DFT results

With DFT-r2SCAN, we obtain for orthorhombic perovskite SmGaO3 (remark: 4f moments left out) a net moment of 0.00 μB/atom.
With r2SCAN+rVV10, we obtain for CoSeBr in No. 59 (remark: the magnetic order is undecided) a net moment of 0.01 μB/atom.
Calculations on La4PtIn12 in Im-3m with DFT-r2SCAN yield a net moment of 0.00 μB/atom.
Calculations on Sr3Al3NbSi2O14 in No. 150 with DFT-r2SCAN yield a net moment of 0.00 μB/atom.
With r2SCAN+rVV10, we obtain for Cd4SiSe6 in No. 9 a net moment of 0.00 μB/atom.
Calculations on rock-salt yttrium arsenide with DFT-r2SCAN yield a net moment of 0.00 μB/atom.
With r2SCAN+rVV10, we obtain for AgAlSeS in No. 9 a net moment of 0.00 μB/atom.
Calculations on cubic strontium titanium oxide in No. 221 with DFT-HSE06 yield a net moment of 0.00 μB/atom.
Calculations on Ba2Pd2Sn in No. 71 with r2SCAN+rVV10 yield a net moment of 0.00 μB/atom.
Calculations on Ni3SeO6 in No. 146 with r2SCAN+U yield a net moment of 0.00 μB/atom.
Calculations on Cu6TaNbSe8 in F-43m with DFT-r2SCAN yield a net moment of 0.00 μB/atom.
Calculations on Ag2HgSe2 in P21/c with r2SCAN+rVV10 yield a net moment of 0.00 μB/atom.